Compound	Symmetry	Method	Total magnetic moment per atom [μB/atom]
rhombohedral As2Se3	R-3m	vdW-DF3-opt2	0.00
trigonal KPdIO6	P312	r²SCAN+rVV10	0.00
rhombohedral Li2PtF	R-3m	DFT (r2SCAN)	0.00
SrTlIn	P63mc	DFT (r2SCAN)	0.00